| Compound | Symmetry | System | Method | Remark | Result |
|---|---|---|---|---|---|
| MoV<sub>4</sub>Zr | F-43m, #216 | substitutional Nb on the vanadium site (Nb<sub>V</sub>), 1 in 16 | SG4 | - | density of states within about 0.4 eV of the Fermi level 1.233 states/eV per atom |
| Ag<sub>2</sub>Co<sub>3</sub>Cu<sub>3</sub> | Cm, #8 | neutral Cu vacancy defect (Vac<sub>Cu</sub>) (next to 3 Ag, 5 Co and 4 Cu), 24-atom cell | HSE | doubtful: the cells may be in different spin or electronic states, so their differences needn't come from the stated change | density of states within about 0.4 eV of the Fermi level 0.253 states/eV per atom; spin polarisation near the Fermi level -15.01 %; net spin moment of the cell 18.06 μB; largest spin moment on one atom 2.295 μB |
| MoNb<sub>2</sub>S<sub>8</sub>Ta | P1, #1 | substitutional Sb on the Nb site (Sb<sub>Nb</sub>) (site 2 of 2), 1 in 4 | GGA-PBEsol | - | density of states within about 0.4 eV of the Fermi level 0.515 states/eV per atom |
| Cr<sub>5</sub>N<sub>4</sub>NbTa<sub>2</sub> | P4mm, #99 | neutral Cr vacancy defect (Vac<sub>Cr</sub>) (site 3 of 5), 48-atom cell | optPBE-vdW | doubtful | density of states within about 0.4 eV of the Fermi level 0.473 states/eV per atom; spin polarisation near the Fermi level 8.52 %; net spin moment of the cell 9.274 μB; largest spin moment on one atom 2.240 μB |